Calculations on the (100) surface plane of CaPtH4 in Immm, orthorhombic (t_film = 3.9 Å) with HSE yield a calculated band gap of 3.63 eV.

Calculations on a neutral Cu-on-Ni antisite in Pt2NiCu5 in Pbam (32-atom cell) with SOGGA yield a N(E) within ~0.4 eV of E_F of 0.746 states/eV per atom.

With SOGGA, we obtain for Au_Pd in SrPdIn4 in P21/m, monoclinic (sublattice concentration 1/4) a N(E) within ~0.4 eV of E_F of 0.378 states/eV per atom.

Calculations on the (10-10) surface plane of SnGe in P63mc, hexagonal (H-passivated thin film, t = 3.7 Å) with GGA-PBEsol yield a calculated band gap of 1.15 eV.

Calculations on neutral V_Pb (site 2 of 2) in MgPb2SnTe4 in P2/m, monoclinic (32 atoms per supercell, pure elements as reference) with TM (remark: doubtful: it includes the strain energy of another functional's geometry) yield an E_form of 1.21 eV.

With r²SCAN, we obtain for the (101) surface plane of TiPd3Zn2 in P4/mmm, tetragonal (t_film = 11.0 Å) a mean nearest-neighbor separation of 2.602 Å, a slab thickness between the outermost nuclei of 10.12 Å and a min. internuclear distance of 2.549 Å.

Calculations on Co6Pd2FeNi in Amm2, orthorhombic with DFT-LDA yield a N(E) within ~0.4 eV of E_F of 1.163 states/eV per atom, a spin polarization near the Fermi level of -38.30 % and a highest spin moment of any atom of 2.577 μB.

With GGA-PBEsol, we obtain for Sr2PdLiAs2 in Amm2, orthorhombic a N(E) within ~0.4 eV of E_F of 0.542 states/eV per atom.

Calculations on the (100) surface plane of CaTi2Ir2 in I4/mmm, tetragonal (t_film = 6.3 Å) with r²SCAN yield a work function φ of 3.77 eV.

Calculations on the (110) surface plane of TaNbWMo in P4mm, tetragonal (t_film = 11.3 Å) with r2SCAN+SOC yield a N(E) within ~0.2 eV of E_F of 0.768 states/eV per atom.

Calculations on an atomically thin sheet of As4S3Te3 in Cm, monoclinic (1-layer slab) with r2SCAN+D3(BJ) yield a hole effective mass (harmonic mean over directions) of 0.287 mₑ.

Calculations on the (100) surface of Pt3Si in Pnma (5.5 Å film) with r²SCAN yield a calculated band gap of 0.00 eV.